Task: estimate the r²SCAN result for PdAg5Cd (Imm2).
Answer: formation energy -0.1 eV per atom